formula & method & remark & ion-clamped dielectric constant \\
\hline
amorphous Ga-Sn oxide (Ga:Sn = 1:1) & DD-PBE0 & a learned potential made the glass; not checked against measurements & 3.59 \\